| Crystal | Case | Functional | Remark | log10 of the Mo(110)/Si3N4 uptake rate ratio at 150 °C | log10 of the Mo(110)/Si3N4 uptake rate ratio at 250 °C | log10 of the Mo(110)/Si3N4 uptake rate ratio at 350 °C |
|---|---|---|---|---|---|---|
| bare Mo(110) versus amorphous Si3N4 with 4.3 NH2 and 4.3 NH per nm² | initial uptake of bis(ethylbenzene)molybdenum after the inhibitor acetylacetone (enol) (100 Pa; a full layer wherever it stays), precursor at 10 Pa | transition-state theory on rev-vdW-DF2//r2SCAN+rVV10 (no better than guessing on published processes) | this method missed its lab check on sticking probabilities; first steps on ideal surfaces, not a film's selectivity; one patch of a glass that a learned potential made; the slab has a lower form; this approach missed its lab check on selectivity; uptake on Mo(110) is rough; uptake on Si3N4 is rough | -3.2 | -1.7 | -0.8 |